Relaxed structures from a DFT study of an O vacancy near the interface of amorphous Al2O3 on ZnO(11-20)

They can include metastable forms and reference structures, such as a clean host or a free molecule. Learned potentials proposed many of the starting structures, and made any amorphous part.

A periodic cell (Al50O138Zn64), relaxed in r2SCAN:
252
Lattice="11.2082 0 0 0 10.4233 0 0 0 24.4161" pbc="T T T"
O 3.925 7.202 0.518
O 9.926 1.665 0.582
O 7.458 4.684 0.613
Zn 3.775 5.213 0.648
O 7.545 10.094 0.561
Zn 9.566 10.2 0.59
Zn 1.824 2.639 0.823
O 1.835 4.632 0.759
O 9.472 7.256 0.834
Zn 7.637 7.841 0.826
Zn 1.957 7.932 0.773
O 2.002 9.835 0.801
O 3.747 2.12 0.857
Zn 9.259 5.189 0.917
Zn 3.737 0.117 0.951
Zn 6.61 5.185 2.246
Zn 6.718 0.167 2.301
O 6.659 2.091 2.277
Zn 10.329 2.51 2.267
O 4.692 4.675 2.292
Zn 4.811 7.824 2.27
O 4.867 9.807 2.333
Zn 1.014 10.414 2.347
O 1.04 1.975 2.426
Zn 4.85 2.704 2.421
O 10.369 4.516 2.358
O 1.114 7.187 2.435
O 6.662 7.199 2.365
Zn 10.464 7.803 2.436
O 10.371 9.754 2.354
Zn 0.999 5.236 2.466
O 9.466 1.964 3.945
Zn 7.601 2.624 3.874
O 7.568 4.606 3.905
O 3.897 7.219 3.915
O 7.604 9.791 3.889
O 3.88 1.975 3.974
Zn 2.014 2.587 4.012
O 1.996 4.569 4.005
Zn 3.847 5.243 3.969
Zn 9.443 5.168 3.998
O 9.474 7.148 4.005
Zn 2.031 7.847 4.031
Zn 7.61 7.811 3.971
O 2.017 9.814 3.98
Zn 3.894 10.417 3.96
Zn 9.47 10.408 3.968
O 6.71 1.961 5.541
Zn 6.682 5.194 5.544
Zn 6.71 10.406 5.538
O 1.083 1.953 5.627
Zn 4.846 2.589 5.572
Zn 10.421 2.564 5.557
O 10.419 4.544 5.588
O 4.809 4.572 5.555
Zn 1.072 5.184 5.633
O 1.093 7.163 5.63
O 6.694 7.172 5.597
Zn 4.833 7.802 5.557
Zn 10.428 7.785 5.603
O 4.84 9.776 5.557
O 10.421 9.764 5.582
Zn 1.08 10.4 5.6
Zn 7.66 2.553 7.149
O 7.639 4.533 7.138
O 7.648 9.744 7.147
O 3.914 1.941 7.184
O 9.525 1.919 7.199
Zn 2.045 2.563 7.229
O 2.032 4.542 7.228
Zn 9.509 5.147 7.231
Zn 3.895 5.173 7.19
O 9.509 7.128 7.22
O 3.909 7.151 7.181
Zn 2.04 7.776 7.244
Zn 7.645 7.77 7.211
O 2.036 9.753 7.201
Zn 3.903 10.386 7.17
Zn 9.514 10.363 7.233
O 6.753 1.9 8.783
Zn 4.894 2.55 8.774
Zn 10.478 2.51 8.811
O 4.846 4.53 8.799
O 10.458 4.49 8.832
Zn 6.716 5.148 8.753
Zn 10.47 7.741 8.816
Zn 4.86 7.763 8.792
O 4.862 9.736 8.762
O 10.457 9.717 8.848
Zn 6.738 10.342 8.788
Zn 1.107 10.369 8.825
O 1.15 1.926 8.872
Zn 1.113 5.127 8.869
O 1.13 7.111 8.874
O 6.727 7.124 8.853
O 7.678 4.474 10.312
O 9.594 1.815 10.442
O 3.99 1.925 10.394
Zn 7.737 2.494 10.363
Zn 3.918 5.128 10.42
O 3.956 7.108 10.418
O 9.562 7.055 10.42
O 2.05 9.703 10.401
O 7.705 9.667 10.354
Zn 3.902 10.364 10.357
Zn 2.121 2.534 10.482
O 2.047 4.525 10.489
Zn 9.553 5.062 10.492
Zn 2.088 7.738 10.464
Zn 7.698 7.702 10.458
Zn 9.581 10.242 10.553
O 4.935 9.725 11.908
O 6.805 1.817 12.028
Zn 10.646 2.356 12.006
Zn 6.822 5.072 11.985
Zn 4.882 7.735 12.045
O 1.319 1.779 12.143
Zn 4.903 2.479 12.055
O 10.536 4.334 12.078
O 4.919 4.501 12.061
Zn 10.471 7.597 12.075
Zn 1.206 10.229 12.144
Zn 6.825 10.21 12.055
Zn 1.165 5.083 12.221
O 1.228 7.144 12.238
O 6.733 7.054 12.225
O 10.534 9.582 12.207
O 8.019 4.117 13.123
O 9.226 6.496 13.195
O 8.084 9.245 13.175
O 2.677 9.402 13.205
O 9.318 1.524 13.415
O 3.749 1.6 13.374
Al 7.767 2.433 13.415
O 2.489 4.168 13.375
O 3.77 6.771 13.397
Al 4.168 10.313 13.494
Al 9.667 4.812 13.646
Al 4.031 5.013 13.563
Al 7.854 7.546 13.571
Al 2.305 7.749 13.579
Al 2.195 2.398 13.743
Al 9.601 9.93 13.902
O 0.585 2.868 14.362
O 0.216 5.534 14.354
O 5.549 9.971 14.451
O 11.11 0.254 14.612
Al 10.405 1.942 14.845
O 6.798 1.997 14.813
O 4.928 4.226 14.847
O 9.943 8.328 14.836
O 9.528 3.703 15.085
O 1.374 8.11 15.091
Al 11.153 7.063 15.151
Al 1.283 4.338 15.311
O 7.513 7.317 15.323
Al 6.799 0.264 15.375
O 8.562 10.385 15.51
O 2.446 0.351 15.736
O 2.728 5.549 15.718
Al 1.002 9.85 15.715
O 2.53 2.983 15.769
Al 6.173 3.224 15.942
Al 3.788 4.161 16.249
O 6.883 4.856 16.247
O 4.972 7.724 16.318
Al 8.969 7.788 16.268
Al 6.29 6.521 16.422
O 10.145 1.815 16.611
O 10.303 6.647 16.641
Al 9.972 3.571 16.791
Al 3.176 1.513 16.855
O 4.668 2.701 16.936
O 0.37 4.357 16.898
Al 3.437 6.758 16.972
O 6.346 0.077 17.063
Al 9.456 0.18 17.085
O 11.1 9.733 17.217
O 7.291 2.75 17.353
O 4.569 5.395 17.448
Al 5.032 9.14 17.614
O 1.73 6.838 17.739
O 8.703 8.796 17.668
O 3.959 0.092 17.873
Al 7.434 4.582 17.912
Al 0.186 5.923 17.988
O 7.201 6.585 17.993
Al 7.033 1.264 18.226
O 9.201 4.442 18.156
O 2.151 1.618 18.422
O 3.883 7.913 18.402
O 8.683 0.737 18.626
O 2.773 4.183 18.826
Al 7.587 8.09 18.86
Al 11.115 9.049 18.875
Al 4.504 4.501 19.007
Al 1.327 3.069 19.083
O 10.685 7.325 19.128
O 6.147 9.11 19.147
Al 2.84 0.172 19.203
O 6.264 4.185 19.226
Al 2.371 7.685 19.152
O 1.642 9.276 19.319
O 10.868 2.407 19.37
O 0.4 4.778 19.429
Al 9.971 3.962 19.751
O 6.293 1.48 19.92
Al 9.686 1.278 20.09
O 10.399 9.966 20.213
O 8.638 2.792 20.319
Al 5.729 10.264 20.445
Al 6.96 3.149 20.513
O 2.201 6.684 20.5
O 8.15 7.723 20.485
Al 2.305 4.84 20.639
Al 9.804 6.961 20.644
O 4.178 4.754 20.745
O 3.926 10.33 20.672
O 1.803 3.054 20.845
O 9.463 5.232 20.911
O 6.848 4.391 21.818
O 11.034 7.607 21.773
O 6.659 9.648 21.844
O 10.135 1.208 21.979
Al 10.885 9.975 21.979
O 1.391 0.22 22.058
Al 5.246 5.115 22.076
O 5.434 6.876 22.094
Al 7.106 7.746 22.077
Al 1.677 2.03 22.21
Al 1.6 7.102 22.16
O 1.815 5.282 22.341
Al 3.149 10.159 22.355
Al 8.653 4.946 22.517
O 2.929 8.315 22.556
O 3.331 1.621 22.747
O 8.475 6.788 22.774
O 8.745 3.291 23.147
Al 10.119 2.286 23.39
Al 4.553 7.916 23.399
O 10.167 9.214 23.432
O 0.677 2.892 23.452
O 4.517 4.286 23.482
O 10.282 5.303 23.584
Al 10.238 7.349 23.552
O 4.572 9.85 23.576
Al 6.4 9.985 23.62
Al 4.556 2.507 23.713
Al 0.827 5.006 23.737
O 6.396 8.172 23.812
O 0.872 6.971 23.917
Zn 7.098 2.881 24.278

A periodic cell (Al50O138Zn64, charge +2), relaxed in r2SCAN:
252
Lattice="11.2082 0 0 0 10.4233 0 0 0 24.4161" pbc="T T T"
O 7.414 0.315 0.273
O 3.958 7.276 0.543
Zn 7.807 2.845 0.603
Zn 7.567 7.054 0.585
Zn 9.437 10.294 0.551
O 9.754 1.856 0.74
Zn 3.831 5.337 0.745
O 1.986 9.89 0.744
O 3.755 2.168 0.829
O 1.923 4.711 0.808
O 7.642 4.903 0.781
O 9.526 7.285 0.811
Zn 1.963 7.979 0.761
Zn 3.729 0.13 0.905
Zn 1.763 2.731 0.967
Zn 9.53 5.265 1.019
Zn 6.752 0.231 2.186
O 6.77 2.243 2.179
O 4.748 4.693 2.32
O 6.675 7.202 2.331
Zn 4.879 7.92 2.288
O 10.323 9.842 2.263
O 4.91 9.912 2.274
Zn 1.013 10.396 2.335
Zn 4.884 2.744 2.408
Zn 6.637 5.207 2.438
O 1.12 7.279 2.428
Zn 10.453 7.892 2.419
O 1.079 1.954 2.509
Zn 10.424 2.552 2.453
O 10.501 4.54 2.475
Zn 1.096 5.343 2.542
O 7.591 9.864 3.775
Zn 3.913 0.022 3.943
O 3.95 2.004 3.933
O 3.927 7.267 3.884
Zn 7.629 7.87 3.907
O 2.037 9.848 3.946
O 9.471 1.966 4.014
Zn 7.638 2.645 3.952
O 2.068 4.593 4.035
O 7.643 4.607 3.986
Zn 3.899 5.3 4.013
O 9.492 7.204 3.979
Zn 2.062 7.886 4.048
Zn 9.476 10.415 3.962
Zn 2.085 2.617 4.076
Zn 9.496 5.235 4.076
O 6.712 1.957 5.521
O 6.728 7.214 5.541
O 4.851 9.792 5.517
O 10.436 9.774 5.543
Zn 6.721 10.401 5.502
O 1.109 1.962 5.624
Zn 4.865 2.616 5.588
Zn 10.455 2.585 5.618
O 4.855 4.594 5.564
O 10.463 4.56 5.624
Zn 6.715 5.243 5.606
O 1.115 7.178 5.611
Zn 4.857 7.822 5.561
Zn 10.45 7.798 5.609
Zn 1.094 10.412 5.591
Zn 1.11 5.204 5.666
O 7.659 9.749 7.095
O 3.925 1.942 7.16
O 9.523 1.911 7.198
Zn 7.665 2.549 7.155
Zn 2.062 2.568 7.24
O 2.061 4.542 7.237
O 7.662 4.527 7.155
Zn 3.918 5.181 7.213
O 9.521 7.129 7.199
O 3.927 7.155 7.155
Zn 2.058 7.779 7.248
Zn 7.66 7.778 7.197
O 2.048 9.752 7.17
Zn 3.914 10.387 7.151
Zn 9.525 10.359 7.219
Zn 9.525 5.153 7.267
O 4.87 9.726 8.724
O 1.139 1.906 8.835
O 6.746 1.884 8.759
Zn 4.897 2.543 8.77
Zn 10.472 2.502 8.815
O 4.858 4.52 8.803
O 10.472 4.478 8.844
Zn 6.725 5.142 8.772
O 6.737 7.117 8.818
Zn 10.477 7.73 8.813
Zn 4.869 7.757 8.79
O 10.461 9.703 8.818
Zn 6.745 10.328 8.758
Zn 1.109 10.35 8.805
Zn 1.12 5.127 8.876
O 1.138 7.106 8.856
O 7.683 4.455 10.315
O 7.696 9.646 10.32
Zn 3.904 10.353 10.32
O 9.559 1.783 10.405
O 3.984 1.914 10.376
Zn 2.122 2.539 10.413
Zn 7.712 2.476 10.354
Zn 3.927 5.111 10.435
O 9.563 7.04 10.404
O 3.962 7.088 10.399
Zn 7.696 7.683 10.443
O 2.059 9.678 10.365
O 2.051 4.52 10.486
Zn 9.552 5.05 10.502
Zn 2.096 7.713 10.461
Zn 9.569 10.213 10.526
O 4.92 9.702 11.866
O 1.263 1.754 12.036
O 6.797 1.792 12.02
Zn 10.586 2.334 11.958
Zn 4.902 2.467 12.044
Zn 6.822 5.048 11.993
Zn 4.882 7.711 12.034
Zn 6.813 10.182 12.029
O 10.538 4.304 12.076
O 4.922 4.483 12.071
Zn 10.473 7.578 12.065
Zn 1.204 10.186 12.096
Zn 1.157 5.082 12.225
O 6.734 7.032 12.2
O 1.228 7.129 12.236
O 10.537 9.567 12.172
O 8.019 4.089 13.127
O 8.098 9.221 13.126
O 9.229 6.467 13.174
O 2.654 9.39 13.198
O 3.702 1.573 13.329
O 2.497 4.128 13.332
O 9.325 1.499 13.403
Al 7.767 2.402 13.407
O 3.774 6.753 13.386
Al 4.153 10.291 13.447
Al 2.137 2.381 13.522
Al 7.862 7.527 13.535
Al 9.67 4.788 13.639
Al 4.018 4.992 13.577
Al 2.309 7.73 13.583
Al 9.615 9.908 13.858
O 0.649 2.811 14.373
O 0.227 5.487 14.359
O 5.54 9.93 14.386
O 11.113 0.228 14.607
Al 10.429 1.925 14.825
O 6.798 1.96 14.805
O 4.892 4.153 14.846
O 9.974 8.303 14.79
O 9.552 3.671 15.068
Al 11.17 7.028 15.139
O 1.387 8.084 15.102
Al 6.776 0.215 15.325
O 7.529 7.325 15.297
Al 1.28 4.281 15.362
O 8.535 10.303 15.468
O 2.74 5.532 15.677
Al 1.006 9.829 15.719
O 2.453 0.302 15.835
Al 6.15 3.202 15.911
O 2.46 3.011 16.015
O 6.835 4.856 16.222
Al 8.99 7.817 16.222
Al 3.782 4.135 16.273
O 4.963 7.686 16.323
Al 6.32 6.541 16.381
O 10.105 1.784 16.578
O 10.291 6.651 16.629
Al 9.922 3.539 16.795
Al 3.147 1.516 16.912
O 0.307 4.345 16.918
O 6.303 0.03 17.009
Al 9.425 0.152 17.009
O 4.686 2.666 16.959
Al 3.415 6.726 16.96
O 11.063 9.729 17.218
O 7.273 2.756 17.333
O 4.489 5.347 17.5
Al 4.995 9.118 17.596
O 1.704 6.782 17.73
O 8.695 8.761 17.666
Al 7.377 4.589 17.892
O 3.99 0.105 17.952
Al 0.15 5.906 17.965
O 7.167 6.547 17.994
Al 6.933 1.254 18.144
O 9.139 4.419 18.173
O 3.821 7.918 18.381
O 8.599 0.721 18.514
O 2.132 1.588 18.511
Al 7.583 8.042 18.845
O 2.724 4.153 18.943
Al 11.064 9.074 18.879
Al 4.463 4.455 19.039
Al 1.29 3.056 19.091
O 10.669 7.346 19.133
Al 2.312 7.652 19.134
O 6.141 9.056 19.123
Al 2.817 0.13 19.23
O 10.812 2.421 19.241
O 6.24 4.161 19.239
O 1.589 9.251 19.331
O 0.333 4.804 19.443
Al 9.945 3.966 19.747
Al 9.626 1.287 19.835
O 6.288 1.447 19.901
O 10.318 10.063 20.238
O 8.659 2.714 20.385
Al 5.71 10.219 20.389
Al 6.964 3.107 20.476
O 2.165 6.667 20.511
O 8.161 7.669 20.492
Al 9.824 6.906 20.621
Al 2.261 4.806 20.677
O 3.931 10.301 20.689
O 4.16 4.701 20.801
O 1.592 3.056 20.913
O 9.424 5.196 20.956
O 6.843 4.311 21.825
O 10.989 7.6 21.796
O 6.651 9.596 21.802
O 1.398 0.029 21.978
Al 7.126 7.731 22.041
Al 10.869 9.995 21.983
Al 5.28 5.107 22.056
O 5.479 6.862 22.145
O 10.59 1.389 22.18
Al 1.286 1.891 22.163
Al 1.617 7.104 22.167
Al 3.129 10.13 22.322
O 1.88 5.29 22.4
Al 8.614 4.888 22.554
O 2.974 8.285 22.58
O 3.084 1.623 22.683
O 8.393 6.721 22.867
O 8.674 3.245 23.253
Al 4.575 7.929 23.405
O 10.044 9.278 23.4
Al 10.178 2.434 23.544
O 4.574 4.331 23.522
O 4.6 9.93 23.525
Al 3.896 2.77 23.634
O 0.728 2.979 23.637
O 10.308 5.235 23.596
Al 10.247 7.403 23.55
Al 6.412 9.918 23.556
Al 0.869 5.019 23.776
O 0.864 7.001 23.917
O 6.441 8.198 23.885

A periodic cell (Al50O138Zn64, charge +1, net moment 1 μB), relaxed in r2SCAN:
252
Lattice="11.2082 0 0 0 10.4233 0 0 0 24.4161" pbc="T T T"
O 7.487 0.28 0.226
Zn 7.63 6.915 0.454
O 4.037 7.283 0.537
Zn 9.475 0.086 0.574
O 9.653 7.273 0.611
O 9.788 2.047 0.738
Zn 7.807 2.902 0.659
O 3.937 2.135 0.819
Zn 4.088 5.342 0.788
O 2.06 9.867 0.754
Zn 3.802 0.145 0.876
O 7.829 4.885 0.924
Zn 9.733 5.269 0.931
Zn 2.119 7.954 0.868
O 2.165 4.836 1.018
Zn 2.079 2.845 1.268
Zn 6.815 0.195 2.164
O 6.865 2.19 2.214
O 6.79 7.219 2.246
O 10.361 9.868 2.205
Zn 4.984 7.921 2.29
O 4.971 9.899 2.261
Zn 1.072 10.409 2.323
Zn 4.997 2.714 2.419
O 4.919 4.673 2.378
Zn 10.449 7.912 2.371
Zn 10.498 2.655 2.48
O 10.589 4.625 2.53
Zn 6.785 5.247 2.532
O 1.127 7.344 2.458
O 1.12 1.962 2.567
Zn 1.166 5.415 2.646
O 7.651 9.86 3.773
Zn 3.965 0.019 3.921
Zn 9.536 0 3.941
O 3.997 2.001 3.929
O 9.531 7.223 3.939
O 3.975 7.255 3.853
Zn 7.667 7.875 3.885
O 9.549 1.969 4.013
Zn 7.708 2.624 3.979
Zn 3.975 5.282 4.017
O 2.081 9.863 3.953
O 2.144 4.582 4.096
O 7.731 4.583 4.071
Zn 9.563 5.253 4.102
Zn 2.117 7.906 4.072
Zn 2.136 2.606 4.162
O 6.752 1.936 5.534
O 6.758 7.203 5.516
Zn 4.884 7.806 5.548
O 4.884 9.776 5.509
O 10.468 9.768 5.539
Zn 6.758 10.384 5.487
Zn 4.906 2.599 5.592
Zn 10.489 2.581 5.639
O 4.902 4.576 5.591
Zn 6.754 5.231 5.641
O 1.146 7.173 5.612
Zn 10.48 7.793 5.591
Zn 1.127 10.402 5.596
O 1.14 1.948 5.681
O 10.514 4.555 5.659
Zn 1.157 5.198 5.7
O 3.943 7.141 7.146
O 7.679 9.731 7.098
Zn 3.936 10.37 7.13
O 3.95 1.923 7.163
O 9.547 1.895 7.216
Zn 7.689 2.533 7.163
O 7.694 4.509 7.191
Zn 3.942 5.166 7.207
O 9.539 7.121 7.184
Zn 7.675 7.762 7.179
O 2.068 9.738 7.189
Zn 9.545 10.343 7.205
Zn 2.092 2.552 7.291
O 2.091 4.525 7.28
Zn 9.551 5.144 7.274
Zn 2.074 7.765 7.255
O 4.876 9.709 8.724
Zn 6.752 10.309 8.741
O 6.757 1.863 8.766
Zn 4.908 2.523 8.771
Zn 10.486 2.485 8.829
O 4.87 4.5 8.812
Zn 6.73 5.128 8.773
O 6.74 7.103 8.809
Zn 4.871 7.741 8.779
Zn 10.476 7.718 8.805
O 10.462 9.69 8.831
Zn 1.109 10.339 8.801
O 1.151 1.891 8.884
O 10.48 4.461 8.867
Zn 1.123 5.111 8.886
O 1.135 7.09 8.861
Zn 7.728 2.459 10.343
O 7.678 4.436 10.328
O 7.698 9.629 10.32
Zn 3.88 10.335 10.287
O 9.577 1.775 10.437
O 3.972 1.891 10.373
Zn 3.905 5.099 10.399
O 9.553 7.026 10.405
O 3.943 7.076 10.392
Zn 7.688 7.667 10.428
O 2.034 9.666 10.385
Zn 2.111 2.51 10.48
O 2.039 4.496 10.509
Zn 9.543 5.035 10.497
Zn 2.076 7.705 10.461
Zn 9.569 10.206 10.524
O 4.891 9.689 11.847
O 6.775 1.771 11.996
Zn 10.611 2.329 11.988
Zn 4.877 2.436 12.03
O 4.892 4.456 12.045
Zn 6.793 5.031 11.975
Zn 4.849 7.699 12.023
Zn 6.789 10.162 11.991
O 1.28 1.742 12.129
O 10.503 4.301 12.097
Zn 10.441 7.559 12.065
Zn 1.175 10.188 12.102
Zn 1.129 5.056 12.209
O 6.694 7.011 12.196
O 1.192 7.107 12.243
O 10.505 9.547 12.207
O 7.972 4.079 13.143
O 8.041 9.201 13.144
O 9.188 6.467 13.198
O 2.623 9.372 13.202
O 9.28 1.491 13.403
O 3.708 1.565 13.362
Al 7.725 2.386 13.381
O 2.443 4.133 13.373
O 3.732 6.736 13.387
Al 4.123 10.273 13.415
Al 3.989 4.975 13.517
Al 7.798 7.504 13.54
Al 9.622 4.78 13.647
Al 2.267 7.716 13.578
Al 2.145 2.365 13.686
Al 9.56 9.885 13.863
O 0.556 2.819 14.367
O 0.162 5.491 14.383
O 5.484 9.875 14.371
O 11.035 0.207 14.646
O 6.721 1.937 14.76
Al 10.36 1.912 14.826
O 4.858 4.181 14.818
O 9.902 8.29 14.857
O 9.499 3.673 15.092
O 1.333 8.077 15.103
Al 11.113 7.027 15.162
Al 6.726 0.187 15.269
Al 1.227 4.29 15.32
O 7.446 7.274 15.299
O 8.48 10.326 15.444
O 2.651 5.521 15.718
Al 0.945 9.811 15.731
O 2.371 0.318 15.787
O 2.472 2.959 15.809
Al 6.105 3.188 15.869
Al 3.731 4.145 16.217
O 6.817 4.816 16.183
Al 8.9 7.72 16.243
O 4.9 7.686 16.285
Al 6.21 6.475 16.384
O 10.075 1.766 16.59
O 10.242 6.604 16.66
Al 9.922 3.522 16.793
Al 3.119 1.502 16.854
O 4.622 2.698 16.944
O 0.322 4.303 16.943
Al 3.351 6.741 16.937
O 6.245 10.412 16.949
Al 9.399 0.102 16.957
O 7.236 2.7 17.28
O 11.026 9.727 17.269
O 4.516 5.392 17.404
Al 4.958 9.097 17.544
O 8.637 8.719 17.646
O 1.635 6.839 17.713
Al 7.356 4.54 17.839
O 3.931 0.087 17.862
Al 0.125 5.919 17.972
O 7.145 6.492 17.97
Al 6.893 1.19 18.061
O 9.106 4.382 18.157
O 3.775 7.918 18.351
O 8.559 0.663 18.452
O 2.127 1.625 18.46
O 2.67 4.233 18.777
Al 7.563 7.975 18.844
Al 4.422 4.467 18.926
Al 1.28 3.099 19.031
Al 11.023 9.136 18.965
O 6.174 4.101 19.128
Al 2.262 7.711 19.106
O 6.123 8.996 19.058
Al 2.811 0.153 19.19
O 10.794 2.46 19.235
O 10.613 7.413 19.216
O 1.553 9.307 19.331
O 0.277 4.854 19.456
Al 9.558 1.331 19.7
Al 9.908 3.975 19.738
O 6.237 1.364 19.788
O 8.573 2.689 20.329
Al 6.831 2.994 20.341
Al 5.715 10.14 20.338
O 10.335 10.254 20.345
O 2.076 6.721 20.464
O 8.123 7.616 20.518
Al 2.244 4.883 20.602
O 3.95 10.192 20.57
O 4.098 4.771 20.656
Al 9.791 6.867 20.698
O 1.681 3.137 20.827
O 9.337 5.142 20.958
O 6.607 4.172 21.668
O 6.651 9.568 21.747
O 1.528 0.191 21.893
O 10.945 7.446 21.915
Al 10.992 0.025 22.049
Al 5.116 5.093 22.009
Al 7.035 7.637 22.047
O 5.362 6.848 22.1
Al 1.616 2.028 22.164
Al 1.653 7.112 22.166
Al 3.244 10.159 22.249
Al 8.199 4.736 22.303
O 3.47 1.573 22.446
O 10.934 1.786 22.442
O 2.015 5.364 22.368
O 2.966 8.328 22.538
O 8.057 6.397 22.849
O 8.512 3.27 23.192
Al 4.566 7.947 23.386
O 10.315 9.546 23.409
O 4.538 4.342 23.502
O 4.648 9.864 23.504
Al 6.458 9.899 23.515
Al 3.705 2.808 23.625
Al 10.144 2.838 23.614
O 1.878 3.06 23.656
Al 10.625 7.798 23.652
O 6.494 8.171 23.811
O 10.816 4.445 23.913
Al 1.295 4.904 23.873
O 1.003 6.996 23.96
